DLPNO-CCSD(T)/CBS//B3LYP-D4 plus ωB97M-V/SMD solvation gives the reaction of the HF$_{2}$⁻ ion with SiH(GeH$_{3}$)F-H (a cluster model of SiGe) in water that breaks the Si-H bond (3 additional explicit water molecules, 1 M etchant, associative mechanism) (remark: this method missed its lab check) a Gibbs energy barrier at 25 °C (largest rise from the reactants or any minimum reached first) of 65.8 kJ/mol and a log10 of the Eyring rate per bond in s⁻¹ (25 °C, 1 mol/L of etchant) of 1.3. r2SCAN+rVV10 gives an adsorbed Co monomer on compressively strained Cu(111) (1.5%, biaxial) (remark: this method missed its lab check on metal adatoms) an adsorption energy from the free atom (negative if bound) of -3.128 eV. optB88-vdW//r2SCAN+rVV10 gives the reaction O-H* + SiMe2(NMe2)2 → O-SiMe2(NMe2)* + HNMe2 (SiMe2(NMe2)2 = bis(dimethylamino)dimethylsilane) on a-TiO$_{2}$ with an OH site density of 4.1 sites/nm² (in-plane cell area 1.46 nm²) (remark: not checked against measurements; one patch of a glass that a learned potential made) a reaction energy (from the separated reactants to the adsorbed products) of -2.21 eV, a reaction energy (from the separated reactants to the separated products) of -1.45 eV and a desorption energy of the gaseous product of 0.76 eV. RPBE on r2SCAN geometries gives a vacancy of Ru in amorphous Ru80P20 (mean over sites) (remark: not checked against measurements; a learned potential made the glass; sites were chosen for an easy hop of the host's atom) a formation energy (against bulk Ru) of 1.39 eV.